Calculated properties

- FeAuZn (space group P4/nmm, No. 129), Mo-for-Fe substitution, substituted fraction x = 1/8: AM05 (remark: doubtful) average DOS within approximately ±0.4 eV of the Fermi level 0.644 states/eV per atom, spin polarization ratio near the Fermi energy -17.11 %, total spin moment per cell 13.99 μB, maximum local spin moment 2.353 μB
- YNi4Ga2Al (space group R-3m), (11-20) surface, 8.0 Å film: HISS average DOS within approximately ±0.2 eV of the Fermi level 0.418 states/eV per atom
- Mg4Rh3Ni (space group R-3m, No. 166), Ca-for-Mg substitution (next to 3 Ni and 5 Rh), substituted fraction x = 1/16: HSE06 average DOS within approximately ±0.4 eV of the Fermi level 0.364 states/eV per atom
- ordered GaAs0.25Sb0.75 (space group P-4m2, No. 115): PBEsol calculated occupied-unoccupied gap 0.000 eV